Simulation summary

With DFT (r2SCAN), we obtain for an O atom (bonded to 2 In, 1 Ga and 1 Zn at 1.89 to 2.12 Å) in a-In–Ga–Zn–O with cation ratio In:Ga:Zn = 5:1:3 (non-defective cell, melt-quench realization 3) (remark: such values missed their lab check; a learned potential made the glass; the sign means little, as η is near 1) a quadrupole coupling C_Q of ¹⁷O of -2.51 MHz and a field-gradient asymmetry η of 0.99.

Calculations on an O atom (bonded to 1 In and 2 Zn; 2.83 Å from the defect) at an O vacancy holding two H (charge 0; as two H on metals; the missing O was bonded to 1 Ga and 3 Zn; nearest metals Zn at 1.7 Å, Zn at 1.9 Å, Zn at 1.9 Å, Ga at 2.4 Å and In at 3.5 Å) in a-In–Ga–Zn–O with cation ratio In:Ga:Zn = 1:2:1 with LAK on r2SCAN geometries (remark: such values missed their lab check; a learned potential made the glass; includes a lasting rearrangement of the glass) yield a quadrupole coupling C_Q of ¹⁷O of 3.67 MHz.